Formula & Space group & Functional & Result \\
\hline
trigonal RuRh$_{2}$Ga$_{3}$ & P$\bar{3}$m1, no. 164 & r²SCAN & unscreened Drude plasma frequency ħω_p 4.96 eV; lowest unscreened intraband plasma energy over electric-field directions 4.36 eV; lowest bulk plasmon energy 19.59 eV; percentage of solar radiation absorbed by an opaque slab 47 %; luminous transmittance T$_{lum}$ for a 10 nm thin film 28 %; width of the energy range where the principal components of Re ε differ in sign 0.00 eV \\
tetragonal Ta$_{6}$MnFe & I4/mmm, no. 139 & r²SCAN & Mn-projected spin moment magnitude from a calculation with spin-orbit coupling 0.52 μB; Fe-projected spin moment magnitude from a calculation with spin-orbit coupling 1.68 μB \\
tetragonal Cs₂WBr₂Cl₄ & I4/mmm & r2SCAN+U+rVV10 & total magnetic moment per atom 0.00 μB/atom \\
tetragonal Tl$_{2}$Ra$_{2}$Ca$_{3}$Cu$_{4}$O$_{12}$ & I4/mmm, no. 139 & r2SCAN+U & formation energy from the elements -1.83 eV atom⁻¹ \\
orthorhombic Ba$_{2}$CaAl$_{2}$Ge$_{2}$ & Immm, no. 71 & r²SCAN & absorptive part ε$_{2}$ of the interband dielectric function averaged from 800 to 2500 nm 11 \\
monoclinic Ca$_{2}$Gd$_{2}$NiMnO$_{8}$ & Cm, no. 8 & r2SCAN+U & electron effective mass along b 2.8 m_0; m$_{e}$* along a 3.6 m_0; electron effective mass along c 16 m_0 \\
orthorhombic RbB$_{3}$O$_{5}$ & P2$_{1}$2$_{1}$2$_{1}$, no. 19 & r²SCAN & m$_{e}$* along a 0.51 m_0; electron effective mass along c 0.64 m_0; electron effective mass along b 0.67 m_0 \\
trigonal Mg$_{2}$Al$_{2}$Se$_{4}$S & P$\bar{3}$m1, no. 164 & r2SCAN+rVV10 & m$_{e}$* (DOS) 0.49 m_0; 300 K effective density of conduction-band states N$_{C}$ 8.6e+18 cm⁻³; ΔE to next CB 0.08 eV; hole effective mass 1.6 m_0; density of states effective mass of holes 3.4 m_0; valence band effective density of states N$_{v}$ at 300 K 1.5e+20 cm⁻³ \\
CoSb2O3Br2 & P-1 & HSE & calculated VBM–CBM gap 3.50 eV \\
monoclinic Cu$_{7}$Au$_{3}$Ga$_{4}$ & C2/m, no. 12 & r²SCAN & optical reflectivity R at 450 nm 55 %; optical reflectivity R at 550 nm 61 %; optical reflectivity R at 633 nm 66 %; optical reflectivity R at 650 nm 67 % \\
monoclinic C$_{4}$H$_{10}$BrNO & P2$_{1}$/c, no. 14 & r2SCAN+rVV10 & effective electron mass at 5° to the c direction 0.67 m_0; electron effective mass along b 0.98 m_0; m$_{e}$* at 5° from the (100) plane normal 7.5 m_0 \\
CuNiSbSe3 & P212121 & r2SCAN with spin–orbit coupling & SOC-induced valence-band spin splitting 31 meV; spin-orbit-induced spin splitting in the conduction band 7 meV \\